monoclinic Ba₂SrCdTe₄ (space group P2/m) | r²SCAN | bulk modulus B 35 GPa
hexagonal ScCl₃ (space group P6₃/m) | SevenNet-l3i5 (machine-learned potential) (remark: doubtful: it relaxed to a cell whose proportions differ from the given one's by over 8%) | bulk modulus B 7 GPa
tetragonal Cs₂NiCl₅ (space group P4/mmm) | HSE | bulk modulus B 12 GPa
trigonal PtAgCu₂Al₆ (space group P3m1) | GGA-PBEsol | bulk modulus B 120 GPa
tetragonal YFe₂Al₂ (space group I4/mmm) | MACE-MPA-0 (machine-learned potential) | bulk modulus B 98 GPa
orthorhombic AgSbTe₂ (space group Cmmm) | PET-MAD-S 1.6 (machine-learned potential) | bulk modulus B 49 GPa [lab value: AgSbTe2 (Fm-3m): bulk modulus 45 GPa]
ZnCd4S3Se2 (space group R3m) | PET-OMAD-S (machine-learned potential) | bulk modulus B 58 GPa
trigonal Cd₂Zn₆S₅Te₃ (space group P3m1) | Stillinger-Weber (force field) | bulk modulus B 90 GPa